At the rev-vdW-DF2 level, CoH(PF3)4/CoSi2(111) (Si-terminated, Si precoverage 16.1 nm⁻²) (lateral cell area: 1.49 nm²) shows a longest intra-adsorbate Co-P bond length of 2.08 Å, a longest intra-adsorbate F-P bond length of 1.58 Å and an intramolecular Co–H bond length of the adsorbed species of 1.52 Å.